Simulation summary

According to r²SCAN, monoclinic La2Pd3Zn2 in C2/m, #12 has a field gradient Vzz (La) of -5.32 ×10²¹ V/m², a field gradient's asymmetry (La) of 1, a quadrupole coupling size (La) of 26.5 MHz, a highest NQR line (La) of 5.08 MHz, a field gradient Vzz (Zn) of 6.13 ×10²¹ V/m² and a field gradient's asymmetry (Zn) of 0.19.

At the r²SCAN+rVV10 level, monoclinic Rb3Y2PuTe6 in C2/m, #12 shows a field gradient Vzz (Y) of 0.37 ×10²¹ V/m² and a field gradient's asymmetry (Y) of 0.17.

According to r²SCAN, orthorhombic Ni8InSn2 in Immm, #71 has a field gradient Vzz (In) of -3.64 ×10²¹ V/m², a field gradient's asymmetry (In) of 0.42, a quadrupole coupling size (In) of 67.9 MHz, a highest NQR line (In) of 11.2 MHz, a field gradient Vzz (Sn) of -8.87 ×10²¹ V/m² and a field gradient's asymmetry (Sn) of 0.18.

According to r²SCAN+rVV10, tetragonal Rb2ReI2Br4 in I4/m, #87 has a field gradient Vzz (Br) of 31.7 ×10²¹ V/m², a field gradient's asymmetry (Br) of 0.04, a quadrupole coupling size (Br) of 237 MHz and a highest NQR line (Br) of 118 MHz.

At the r²SCAN level, orthorhombic Ca3Pt3In in Cmcm, #63 shows a field gradient Vzz (In) of 24.6 ×10²¹ V/m², a field gradient's asymmetry (In) of 0.29, a quadrupole coupling size (In) of 460 MHz and a highest NQR line (In) of 76.1 MHz.

According to r²SCAN, rhombohedral LiHoSe2 in R-3m, #166 has a field gradient Vzz (Li) of 0.007 ×10²¹ V/m², a field gradient's asymmetry (Li) of 0.00, a quadrupole coupling size (Li) of 0.0070 MHz, a highest NQR line (Li) of 0.0035 MHz, a field gradient Vzz (Se) of -0.34 ×10²¹ V/m² and a field gradient's asymmetry (Se) of 0.00.

At the r²SCAN level, hexagonal YRhAs in P-62m, #189 shows a field gradient Vzz (Y) of 1.76 ×10²¹ V/m², a field gradient's asymmetry (Y) of 0.25, a field gradient Vzz (Rh) of -2.88 ×10²¹ V/m² and a field gradient's asymmetry (Rh) of 0.63.

According to r²SCAN, trigonal Ni2Pt3Ag in P-3m1, #164 has a field gradient Vzz (Ni) of -2.10 ×10²¹ V/m², a field gradient's asymmetry (Ni) of 0.00, a quadrupole coupling size (Ni) of 8.24 MHz, a highest NQR line (Ni) of 4.12 MHz, a field gradient Vzz (Ag) of -2.67 ×10²¹ V/m² and a field gradient's asymmetry (Ag) of 0.00.